DFT results

HfO2 in Pca21, Si on Hf's site next to Zr on Hf's site, charge +1, spin 1/2, about C1 symmetry, nucleus: O with 1 Zr at 2.00 Å and 2 Hf at 2.13 to 2.22 Å, 2.84 Å from the atom with the most spin by r2SCAN on HSE06 geometries (remark: the electron may be partly the host's own) -> e²qQ/h for ¹⁷O 1.58 MHz, integrated spin magnetization in the atom's Voronoi volume 0.030 electrons